Simulation summary

| compound | symmetry | method | remark | result |
|---|---|---|---|---|
| Ti$_3$La$_2$BaO$_{10}$ | Cmcm, No. 63 | DFT-r2SCAN | - | stiffness coefficient c$_{11}$ 277 GPa; stiffness coefficient c$_{12}$ 102 GPa; stiffness coefficient c$_{13}$ 93.7 GPa; stiffness coefficient c$_{22}$ 149 GPa; stiffness coefficient c$_{23}$ 96.7 GPa; stiffness coefficient c$_{33}$ 300 GPa |
| DyCa$_3$As$_3$ | Cc, No. 9 | r²SCAN+rVV10 | - | m*$_{DOS}$ (electrons) 4.1 mₑ; effective density of states in the conduction band at room temperature 2.1e+20 per cm³; energy offset of the second conduction band from the first 0.00 eV; effective mass of a hole (m*$_h$) 0.36 mₑ; hole density-of-states effective mass 0.46 mₑ; effective valence band density of states (300 K) 7.9e+18 per cm³ |
| CsRbPb2Sb2 | P3m1 | r²SCAN+rVV10 | - | Pb 6p electron count per atom (filled states) 2.5; VBM-referenced center of mass of the occupied Pb 6p partial DOS -2.30 eV; Sb 5s electron count per atom (filled states) 1.7; VBM-referenced center of mass of the occupied Sb 5s partial DOS -8.75 eV; Sb 5p electron count per atom (filled states) 3.7; VBM-referenced center of mass of the occupied Sb 5p partial DOS -1.91 eV |
| AlAs$_3$S$_5$Cl$_4$ | P2$_1$/m, No. 11 | r²SCAN+rVV10 shifted to the HSE06 gap | - | RI at 589 nm (vibration direction 35° from a) 2.17; n (E ∥ b, λ = 589 nm) 2.22; n(589 nm) at 21° from c 2.34 |
| BiSbF$_8$ | P2$_1$/m, No. 11 | r²SCAN+rVV10 | - | G-modulus 15.7 GPa; Young modulus 41.3 GPa; Poisson's ratio σ 0.32; volumetric mass density 5.61 g/cc; inverse volume compressibility 36.5 GPa; A^U 0.48 |
| Sr2B5O9(OH) | P21/c | r²SCAN shifted to the HSE06 gap | - | refractive index extrapolated to infinite wavelength 1.61; optical permittivity ε$_{opt}$ 2.59; 589 nm refractive index 1.62; long-wavelength birefringence 0.044; Δn(589 nm) 0.046; reciprocal dispersive power 81 |
| Pu$_3$CuK$_4$O$_{12}$ | I4/mmm, No. 139 | r²SCAN+U | - | avg. Bader vol. (K) 17.6 Å³; avg. Bader vol. (Cu) 10.7 Å³; avg. Bader vol. (Pu) 13.5 Å³; avg. Bader vol. (O) 14.2 Å³ |
| Sr2PdAu7 | P-4m2 | DFT-r2SCAN | - | plasma frequency ω$_p$ 3.99 eV; rms band velocity at the Fermi level 7.78 ×10⁵ m/s; ρλ 26.5 ×10⁻¹⁶ Ω m²; plasma frequency along the direction where it is lowest 3.93 eV; maximum plasma frequency 4.12 eV; resistivity–mean free path product along the best axis 24.4 ×10⁻¹⁶ Ω m² |
| C$_{10}$H$_{16}$Cl$_2$N$_2$O$_4$ | P2$_1$/c, No. 14 | r²SCAN+rVV10 | - | c-axis hole mass m$_h$,c 5.3 mₑ; m*$_h$,b 7.5 mₑ |
| Zr$_2$Sc$_7$ | P$\bar{3}$1m, No. 162 | DFT-r2SCAN | - | formation enthalpy 0.1 eV per atom |
| Ta2MoRh | Fm-3m | DFT-r2SCAN | metallic, and in good metals electrons carry most of the heat | electron thermal conductivity k$_e$ at room temperature (WF law) 24 W/m·K; ratio of bulk to shear moduli (K/G) 2.38; longitudinal wave speed c$_L$ 5.21 km s⁻¹; transverse sound velocity 2.70 km s⁻¹; average speed of sound 3.02 km s⁻¹; Debye characteristic temperature 356 K; amorphous limit of the lattice thermal conductivity 0.92 W/m·K |
| Hg3SbI3 | Pm | DFT-HSE06 | - | calculated band gap E$_g$ 1.1 eV |
| Rh2PtIn3 | P-3m1 | DFT-r2SCAN | - | Rh 4d partial density of states at the Fermi level per eV per Rh atom 0.79; Pt 5d partial density of states at the Fermi level per eV per Pt atom 0.37; In 5s partial density of states at the Fermi level per eV per In atom 0.034; In 5p partial density of states at the Fermi level per eV per In atom 0.24 |
| Cu3FeS4 | P-43m | DFT-r2SCAN | - | formation enthalpy -0.4 eV per atom |
| La4Ni5Cu2 | P2/m | DFT-r2SCAN | metallic, and in good metals electrons carry most of the heat | electron thermal conductivity k$_e$ at room temperature (WF law) 15 W/m·K; ratio of bulk to shear moduli (K/G) 3.18; longitudinal wave speed c$_L$ 3.67 km s⁻¹; transverse sound velocity 1.73 km s⁻¹; average speed of sound 1.95 km s⁻¹; Debye characteristic temperature 214 K; amorphous limit of the lattice thermal conductivity 0.54 W/m·K |
| Ga$_3$ZnZr$_4$ | Pmm2, No. 25 | DFT-r2SCAN | - | mean atoms-in-molecules (AIM) charge on Zr 1.36 e; mean atoms-in-molecules (AIM) charge on Zn -1.29 e; mean atoms-in-molecules (AIM) charge on Ga -1.39 e |
| Pt$_5$La$_3$Si | Imma, No. 74 | DFT-r2SCAN | - | CIELAB lightness L* 76; a* 0.00; b* value 2; chroma in the CIE L*a*b* colour space 2 |
| As$_2$P | Cm, No. 8 | r²SCAN+rVV10 | - | stiffness coefficient c$_{44}$ 41.6 GPa; stiffness coefficient c$_{55}$ 12.6 GPa; stiffness coefficient c$_{66}$ 11.1 GPa; stiffness coefficient c$_{15}$ 6.4 GPa; stiffness coefficient c$_{25}$ 1.5 GPa; stiffness coefficient c$_{35}$ 3.4 GPa |
| Ga$_2$RhTi$_2$ | P4/mbm, No. 127 | DFT-r2SCAN | - | small-sphere absorption in water over the 400–700 nm range 12 μm²/μm³; small-sphere absorption in water over the 700–1350 nm range 4.8 μm²/μm³ |
| Al$_2$RhZr$_6$ | P$\bar{6}$2m, No. 189 | DFT-r2SCAN | - | product of resistivity and electron mean free path along the least favourable axis 22.8 ×10⁻¹⁶ Ω m² |
| AlPt$_9$Zr$_2$ | P4/mmm, No. 123 | DFT-r2SCAN | - | electronic density of states at the Fermi level N(E$_F$) 0.32 per eV per atom |
| AcWO4Br | C2/m | DFT-r2SCAN | - | energy above hull (E$_{hull}$) 0.0 meV per atom; energy of cohesion 6.26 eV per atom; volumetric mass density 6.08 g/cc; SOC-corrected formation energy -2.791 eV per atom |
| BaRhCu2 | R3m | DFT-r2SCAN | - | Ba 5d partial density of states at the Fermi level per eV per Ba atom 0.27; Rh 4d partial density of states at the Fermi level per eV per Rh atom 0.69; Cu 3d partial density of states at the Fermi level per eV per Cu atom 0.15 |
| AlAu$_2$Mg | P6$_3$/mmc, No. 194 | DFT-r2SCAN | - | formation enthalpy -0.5 eV per atom |
| Cu$_2$BiSe$_3$ | C2/m, No. 12 | r²SCAN+rVV10 | - | principal EFG component V$_{zz}$ at the Bi site 7.13 ×10²¹ V/m²; (V$_{xx}$ − V$_{yy}$)/V$_{zz}$ at the Bi site 0.69; Bi NQCC (absolute value) 72.8 MHz; highest nuclear quadrupole resonance frequency of bismuth 11.7 MHz |
| Rh6Zn5As | Immm | DFT-r2SCAN | - | Rh 4d partial density of states at the Fermi level per eV per Rh atom 0.44; Zn 3d partial density of states at the Fermi level per eV per Zn atom 0.012; As 4s partial density of states at the Fermi level per eV per As atom 0.024; As 4p partial density of states at the Fermi level per eV per As atom 0.15 |
| Cu$_3$AgK$_2$F$_{12}$ | Cm, No. 8 | DFT-r2SCAN | - | Ag 4d partial density of states at the Fermi level per eV per Ag atom 0.068; Cu 3d partial density of states at the Fermi level per eV per Cu atom 0.84; F 2p partial density of states at the Fermi level per eV per F atom 0.11 |
| Pb$_6$Sb$_2$O$_{13}$ | Imm2, No. 44 | DFT-r2SCAN | - | avg. Bader vol. (Pb) 19.4 Å³; avg. Bader vol. (Sb) 9.1 Å³; avg. Bader vol. (O) 13.8 Å³ |
| RhNb$_{14}$Ta | P4/mmm, No. 123 | DFT-r2SCAN | - | absorptive part ε$_2$ of the interband dielectric function averaged from 800 to 2500 nm 37 |
| LaGdO2 | R-3m | DFT-r2SCAN | - | formation enthalpy -3.1 eV per atom |
| NpAgSrTe$_3$ | P2$_1$/m, No. 11 | r²SCAN+rVV10 | - | Np spin moment magnitude (with SOC) 3.69 μB; spin contribution to the total magnetic moment with SOC 3.88 μB per formula unit |
| Ca6InO8 | Fm-3m | DFT-r2SCAN | - | formation enthalpy -2.8 eV per atom |